Calculations on the reaction of Co(CH₂CHCH₂)(CO)₃ with CH₃OH to form Co(CH₃O)(CO)₃ and CH₃CHCH₂ in the gas phase with ωB97X-D3(BJ) yield a Co-C distance (reacting bond in the first reactant) of 1.99 Å, a Co-C Mayer bond order (reacting bond in the first reactant) of 1.93, a Hirshfeld charge on the Co in the first reactant of -0.02 e, a H-O distance (reacting bond in the second reactant) of 0.96 Å and a H-O Mayer bond order (reacting bond in the second reactant) of 0.98. With ωB97X-D3(BJ), we obtain for the product complex of the gas-phase silylation CoCp(CO)2 + SiH4 → Co(SiH3)(CO)2 + CpH (spin singlet) a Co-C distance (bond that the reaction breaks) of 2.00 Å, a Co-C Mayer bond order (bond that the reaction breaks) of 2.20, a H-Si distance (bond that the reaction breaks) of 4.72 Å, a H-Si Mayer bond order (bond that the reaction breaks) of 0.00, a Co-Si distance (bond that the reaction forms) of 2.26 Å and a Co-Si Mayer bond order (bond that the reaction forms) of 0.79. With ωB97X-D3(BJ), we obtain for gaseous CoCp2⁻ (triplet, anion of: bis(cyclopentadienyl)cobalt) a Co-C distance (center to ligand) of 2.265 Å and a Cp-Co-Cp angle of 180 degrees. With ωB97X-D3(BJ), we obtain for the transition state of the gas-phase reaction CoCp2 + Si(OH)4 → Co(OSi(OH)3)Cp + CpH (quartet path; second reactant: a molecular model of a silanol, in a model with no Si-H; surface modeled: silica) a Co-C distance (breaking bond) of 2.38 Å, a Co-C Mayer bond order (breaking bond) of 0.77, a H-O distance (breaking bond) of 1.28 Å, a H-O Mayer bond order (breaking bond) of 0.32, a Co-O distance (forming bond) of 1.95 Å and a Co-O Mayer bond order (forming bond) of 0.46. Calculations on the gas-phase protolysis CoCp2 + N2H4 → Co(NH2NH)Cp + CpH with ωB97X-D3(BJ) yield a Co-C distance (reacting bond in the first reactant) of 2.08 Å, a Co-C Mayer bond order (reacting bond in the first reactant) of 2.18, a Hirshfeld charge on the Co in the first reactant of 0.12 e, a H-N distance (reacting bond in the second reactant) of 1.02 Å and a H-N Mayer bond order (reacting bond in the second reactant) of 0.99. With ωB97X-D3(BJ), we obtain for the transition state of the gas-phase protolysis CoCp(CO)2 + CH3OH → Co(CH3O)(CO)2 + CpH (on the singlet surface) a Co-C distance (breaking bond) of 2.33 Å, a Co-C Mayer bond order (breaking bond) of 0.63, a H-O distance (breaking bond) of 1.40 Å, a H-O Mayer bond order (breaking bond) of 0.24, a Co-O distance (forming bond) of 1.87 Å and a Co-O Mayer bond order (forming bond) of 0.57. With ωB97X-D3(BJ), we obtain for the transition state of the gas-phase reaction CoCp2 + Si(NH2)4 → Co(NHSi(NH2)3)Cp + CpH (quartet path; second reactant: a molecular model of an amino group; surface modeled: silicon nitride) (remark: another of the model's groups binds in the highest saddle, which may lie too low) a Co-C distance (breaking bond) of 2.62 Å, a Co-C Mayer bond order (breaking bond) of 0.44, a H-N distance (breaking bond) of 1.48 Å, a H-N Mayer bond order (breaking bond) of 0.25, a Co-N distance (forming bond) of 2.06 Å and a Co-N Mayer bond order (forming bond) of 0.50. Calculations on the gas-phase reaction CoCp2 + Si(OH)4 → Co(OSi(OH)3)Cp + CpH (second reactant: a molecular model of a silanol, in a model with no Si-H; surface modeled: silica) with ωB97X-D3(BJ) yield a Co-C distance (reacting bond in the first reactant) of 2.08 Å, a Co-C Mayer bond order (reacting bond in the first reactant) of 2.18, a Hirshfeld charge on the Co in the first reactant of 0.12 e, a H-O distance (reacting bond in the second reactant) of 0.96 Å and a H-O Mayer bond order (reacting bond in the second reactant) of 0.94.